{"compound": "monoclinic AgAu3CaSr", "space_group": "C2", "method": "PET-OMat-S (machine-learned potential)", "energy of formation [eV per atom]": -0.6}
{"compound": "trigonal Zn2LaSrSi2", "space_group": "P-3m1", "method": "PBEsol", "energy of formation [eV per atom]": -0.6}
{"compound": "hexagonal W3BaSe3", "space_group": "P63/m", "method": "LDA", "remark": "doubtful: it includes the strain energy of another functional's geometry", "energy of formation [eV per atom]": -0.6}
{"compound": "rhombohedral CuRh4", "space_group": "R-3m", "method": "PET-OMAD-S (machine-learned potential)", "energy of formation [eV per atom]": 0.0}
{"compound": "orthorhombic NbTa2P", "space_group": "Cmcm", "method": "mBEEF", "remark": "doubtful: it includes the strain energy of another functional's geometry", "energy of formation [eV per atom]": -0.6}
{"compound": "Mn3Fe2Co2", "space_group": "R3m", "method": "r²SCAN", "remark": "doubtful: it includes the strain energy of another functional's geometry", "energy of formation [eV per atom]": 0.5}
{"compound": "monoclinic WNbTe4", "space_group": "Cm", "method": "PET-MAD-S 1.6 (machine-learned potential)", "remark": "doubtful: it includes the strain energy of another functional's geometry", "energy of formation [eV per atom]": -0.3}
{"compound": "In2Al3P5", "space_group": "R3m", "method": "PET-OMAD-S (machine-learned potential)", "energy of formation [eV per atom]": -0.4}
{"compound": "monoclinic Ga4TeSeS2", "space_group": "Cm", "method": "LDA", "energy of formation [eV per atom]": -0.5}
{"compound": "PdAs2O6", "space_group": "P-31m", "method": "MACE-MPA-0 (machine-learned potential)", "energy of formation [eV per atom]": -1.1}
{"compound": "Zr5Ru", "space_group": "P4/mmm", "method": "HSE06", "remark": "doubtful: it includes the strain energy of another functional's geometry", "energy of formation [eV per atom]": -0.2}
{"compound": "cubic Ba3SiS5", "space_group": "P-43m", "method": "PBEsol+D4", "energy of formation [eV per atom]": -1.8}
{"compound": "monoclinic Zn2BaSiGeO7", "space_group": "P21/m", "method": "PBEsol", "energy of formation [eV per atom]": -2.2}
{"compound": "tetragonal Pd3Pt5", "space_group": "P4/mmm", "method": "HSE06", "remark": "doubtful: it includes the strain energy of another functional's geometry", "energy of formation [eV per atom]": 0.0}
{"compound": "Ba5Ta4O15", "space_group": "P-3m1", "method": "optB88-vdW", "remark": "doubtful: it includes the strain energy of another functional's geometry", "energy of formation [eV per atom]": -3.4}
{"compound": "trigonal Ni2CoV2Si4", "space_group": "P3m1", "method": "PBEsol", "energy of formation [eV per atom]": -0.3}